lanthanum magnesium platinum silicide La₂MgPt₄Si₃ (P4̄m2), (0 0 1) surface plane, outermost layer half a plane of Pt, subsurface MgSi by r²SCAN -> work function Φ 3.9 eV
L12 PdCu₃ (Pm3̄m), (1 0 0) surface plane, outermost layer 2 Cu, subsurface PdCu by r²SCAN -> work function Φ 4.6 eV
dysprosium cobalt carbide DyCoC (P4₂/mmc), (0 0 1) surface plane, outermost layer CoC, subsurface Dy by r²SCAN -> work function Φ 5.2 eV
Si₇C (P4̄3m), (2 1 0) surface plane, outermost layer half a plane of Si, subsurface 2 Si by r²SCAN -> work function Φ 4.8 eV
LaRuBN (P4/nmm), (1 1 0) surface plane, outermost layer half a plane of Ru, subsurface LaBN by r²SCAN -> work function Φ 2.8 eV
lanthanum nickel silicide La₄NiSi₃ (Pmm2), (0 1 1) surface plane, outermost layer half a plane of La, subsurface 2 La and NiSi by r²SCAN -> work function Φ 2.7 eV
TmMnGe (P-62m), (11-20) surface, ending in Mn over 2 Tm by r²SCAN -> work function Φ 3.2 eV
CuCr₂O₄ (cupric chromite) (I4₁/amd), (1 1 0) surface plane, outermost layer Cu, subsurface 2 O by r²SCAN -> work function Φ 4.6 eV
intermetallic Hf₃Zr₂Fe₂ (C2/m), (1 0 0) surface plane, outermost layer Hf, subsurface Zr by r²SCAN -> work function Φ 3.8 eV
barium strontium tin oxide BaSr₂SnO (P4/mmm), (0 0 1) surface plane, outermost layer half a plane of Sr₂O, subsurface BaSn by r²SCAN+rVV10 -> work function Φ 2.0 eV
tetragonal pentatantalum trisilicide, (1 1 0) surface plane, outermost layer half a plane of Si, subsurface 2 Ta by r²SCAN -> work function Φ 4.6 eV
Sr₂Bi₂Ti₂OF₂ (I4/mmm), (0 0 1) surface plane, outermost layer half a plane of Sr, subsurface Bi by r²SCAN -> work function Φ 1.6 eV
NiAs-type IrSn, (101̄1) surface plane, outermost layer half a plane of Ir, subsurface Sn by r²SCAN -> work function Φ 4.5 eV
skutterudite Co₂Ge₃S₃, (112̄0) surface plane, outermost layer half a plane of S, subsurface Ge by r²SCAN -> work function Φ 4.8 eV
InP₄N₇ (Pmn2₁), (1 0 0) surface plane, outermost layer P, subsurface N by r²SCAN -> work function Φ 6.4 eV
La₂Ni₂GeSi (P6̄m2), (0001) surface plane, outermost layer half a plane of La, subsurface NiSi by r²SCAN -> work function Φ 1.7 eV
intermetallic ZrHg₃ (Pm3̄m), (1 1 0) surface plane, outermost layer half a plane of Hg, subsurface ZrHg by r²SCAN -> work function Φ 4.2 eV
intermetallic Sc₂AuZn (P4/mmm), (1 0 0) surface plane, outermost layer ScAu, subsurface ScZn by r²SCAN -> work function Φ 3.9 eV
cerium cobalt germanide CeCo₂Ge₂ (I4/mmm), (1 0 1) surface plane, outermost layer Ce, subsurface Co by r²SCAN -> work function Φ 2.3 eV
intermetallic CaAu₃Al₇ (R3̄c), (101̄1) surface plane, outermost layer Al, subsurface AuAl by r²SCAN -> work function Φ 4.0 eV
PuSb₂ (plutonium diantimonide) (Cmce), (0 0 1) surface plane, outermost layer Sb, subsurface Pu by r²SCAN+rVV10 -> work function Φ 4.7 eV
FeB-type hafnium monosilicide (Pnma), (1 0 0) surface plane, outermost layer Hf, subsurface Si by r²SCAN -> work function Φ 2.7 eV
intermetallic Ti₃W (Fm3̄m), (1 0 0) surface plane, outermost layer TiW, subsurface 2 Ti by r²SCAN -> work function Φ 3.6 eV
naldrettite (Pd₂Sb), (1 3 0) surface plane, outermost layer Pd, subsurface Sb, Sb, Pd and Pd by r²SCAN -> work function Φ 4.7 eV
intermetallic NiRh₄Al₃ (P4/mmm), (1 0 1) surface plane, outermost layer half a plane of Rh, subsurface 2 Al by r²SCAN -> work function Φ 4.6 eV
Hf5S8 (R-3m), (01-12) surface, ending in Hf3S4 over Hf2S4 by r²SCAN -> work function Φ 3.7 eV
hexagonal Laves phase MgCo₂, (0001) surface plane, outermost layer Mg, subsurface 3 Co by r²SCAN -> work function Φ 3.2 eV
intermetallic VPd₆In (P4/mmm), (1 0 1) surface plane, outermost layer half a plane of Pd, subsurface Pd and VPd by r²SCAN -> work function Φ 4.4 eV
intermetallic LaNiBi (F4̄3m), (1 1 1) surface plane, outermost layer Bi, subsurface Ni by r²SCAN -> work function Φ 4.8 eV
intermetallic PdPtZn (Pm), (1 0 1̄) surface plane, outermost layer Pd, subsurface Zn and Pt by r²SCAN -> work function Φ 4.5 eV
manganese gold antimonide MnAuSb (F4̄3m), (1 1 1) surface plane, outermost layer Sb, subsurface Au by r²SCAN -> work function Φ 5.0 eV
intermetallic BaMg₂InGa (I4mm), (1 0 3) surface plane, outermost layer Mg, subsurface In by r²SCAN -> work function Φ 3.3 eV